Calculated properties

SbSI in C2/m by DD-r2SCANH -> calculated largest spacing between adjacent energy levels near the Fermi level 2.189 eV, calculated energy gap between occupied and unoccupied states 2.189 eV; vs measured: SbSI (phase not stated): band gap 1.84 eV (indirect, microrods)
Tl2Cu2GeTe4 in Fmm2, neutral Te vacancy (site 2 of 2), 36-atom cell by DFT-HSE06 (remark: doubtful) -> calculated largest spacing between adjacent energy levels near the Fermi level 0.765 eV, calculated energy gap between occupied and unoccupied states 0.765 eV
NaGeSbO5 in #15, gallium-for-germanium substitution, substituted fraction x = 1/6 by DFT-r2SCAN -> calculated largest spacing between adjacent energy levels near the Fermi level 2.786 eV, calculated energy gap between occupied and unoccupied states 0.077 eV
chalcopyrite SnZnP2, indium-for-zinc substitution, doped with 25% indium by DFT-HSE06 -> calculated largest spacing between adjacent energy levels near the Fermi level 1.271 eV, calculated energy gap between occupied and unoccupied states 0.000 eV; vs measured: undoped SnZnP2 (I-42d): band gap 1.66 eV (298 K, direct)
K3B6O10Br in #160, rubidium-for-potassium substitution, substituted fraction x = 1/6 by TASK -> calculated largest spacing between adjacent energy levels near the Fermi level 8.469 eV, calculated energy gap between occupied and unoccupied states 8.469 eV
Zn2TiO4 in Imma, neutral Zn vacancy (4-fold site), 28-atom cell by DD-RSH-CAM (remark: doubtful: the moment doesn't fit the electron count, so bands are partly filled on this k-mesh) -> calculated largest spacing between adjacent energy levels near the Fermi level 2.525 eV, calculated energy gap between occupied and unoccupied states 0.000 eV, M_tot per cell 1.5 μ_B, max. atomic spin moment ms 0.446 μ_B; vs measured: undoped Zn2TiO4 (cubic inverse spinel, Fd-3m): optical gap 3.44 eV (direct Tauc plot, phase assigned within multiphase powder, diffuse reflectance Tauc plot)
TlHg2LiS4 in #121, gold-for-mercury substitution, substituted fraction x = 1/8 by DFT-HSE06 (remark: doubtful) -> calculated largest spacing between adjacent energy levels near the Fermi level 0.576 eV, M_tot per cell 1 μ_B
ordered CdS0.2Se0.6Te0.2 in #8 by DFT-HSE06 -> calculated largest spacing between adjacent energy levels near the Fermi level 0.798 eV, calculated energy gap between occupied and unoccupied states 0.798 eV
CdSrCs2As2 in #115, rubidium-for-cesium substitution, substituted fraction x = 1/8 by DFT-HSE06 -> calculated largest spacing between adjacent energy levels near the Fermi level 1.194 eV, calculated energy gap between occupied and unoccupied states 1.194 eV
R-phase FeBiO3, palladium-for-iron substitution, substituted fraction x = 1/6 by WC (remark: doubtful) -> calculated largest spacing between adjacent energy levels near the Fermi level 0.283 eV
NbAu3Te4 in #215, selenium-for-tellurium substitution, substituted fraction x = 1/16 by r2SCAN-L -> calculated largest spacing between adjacent energy levels near the Fermi level 1.065 eV, calculated energy gap between occupied and unoccupied states 1.065 eV
Sc2I3 in C2/m by HSE06+D3(BJ) -> calculated largest spacing between adjacent energy levels near the Fermi level 0.882 eV, calculated energy gap between occupied and unoccupied states 0.882 eV